First-principles data

We ran r2SCAN+rVV10//rev-vdW-DF2 on the reaction CH3CH2OH* + Cl* → CH3CH2O* + HCl* on Ir(111) precovered with 7.8 Cl per nm² (1.03 nm² cell) (remark: the same calculation in rev-vdW-DF2 missed its lab check on clean surfaces' barriers; the barrier may be too high, as the path starts above the reactants' lowest state; the layer rearranges into a higher form than its reference, and a lower one may exist; the search may have missed a lower arrangement of the layer; it binds differently on the clean surface) and found that its transition-state destabilization relative to the clean surface, both energies referenced to the gas (positive = less stable) is 1.26 eV. We ran rev-vdW-DF2 on the decomposition of CH$_{3}$CH(CH$_{3}$)OH* to CH$_{3}$CH(CH$_{3}$)O* + H* over Ru(0001) in the presence of coadsorbed cyclopentadienyl (Cp) at 1.9 nm⁻² (A = 1.59 nm²) (remark: this method missed its lab check on clean surfaces' barriers; the clean surface's cell may differ in width) and found that its transition-state destabilization relative to the clean surface, both energies referenced to the gas (positive = less stable) is 0.06 eV. We ran optB88-vdW//rev-vdW-DF2 on the reaction Rh(MeCp)(chd)* → Rh(MeCp)* + chd* on Rh(111) precovered with 5.7 NH per nm² (1.57 nm² cell, chd: 1,3-cyclohexadiene) (remark: the same calculation in rev-vdW-DF2 missed its lab check on clean surfaces' barriers; DFT didn't follow the whole path; it binds differently on the clean surface; the clean surface's value is doubtful) and found that its transition-state destabilization relative to the clean surface, both energies referenced to the gas (positive = less stable) is 0.77 eV.